Ca2 Co1 O7 Si2 (space group P$\bar{4}$2$_1$m, no. 113) by r²SCAN+U and HSE06 (remark: signs depend on the cell's orientation) → piezoelectric strain coefficient (d14) 7.0 pC/N, piezoelectric strain coefficient (d36) -2.0 pC/N
La4 O1 Se6 V1 (space group P6$_3$mc, no. 186) by r²SCAN and PBEsol+U (remark: signs depend on the cell's orientation) → piezoelectric strain coefficient (d15) -6.1 pC/N, piezoelectric strain coefficient (d31) 0.3 pC/N, piezoelectric strain coefficient (d33) -2.1 pC/N
I2 O15 S4 (space group P1, no. 1) by r²SCAN+rVV10 and r²SCAN (remark: signs depend on the cell's orientation) → piezoelectric strain coefficient (d21) 2.9 pC/N, piezoelectric strain coefficient (d22) -1.1 pC/N, piezoelectric strain coefficient (d23) -2.1 pC/N, piezoelectric strain coefficient (d24) 2.0 pC/N, piezoelectric strain coefficient (d25) -6.5 pC/N, piezoelectric strain coefficient (d26) -4.9 pC/N
Cd3Zn2TeSe4 (space group Imm2) by r²SCAN+rVV10 and r²SCAN (remark: signs depend on the cell's orientation) → piezoelectric strain coefficient (d15) 5.0 pC/N, piezoelectric strain coefficient (d24) -5.4 pC/N, piezoelectric strain coefficient (d31) 1.7 pC/N, piezoelectric strain coefficient (d32) -2.0 pC/N, piezoelectric strain coefficient (d33) 0.9 pC/N